DFT results

compound & symmetry & theory & atomic volume [Å^3/atom] \\
\hline
Rb3Cd4F12 & Im-3m & r²SCAN & 17.5 \\
Sc$_{3}$Zn$_{3}$O & Fd$\bar{3}$m & r²SCAN & 15.3 \\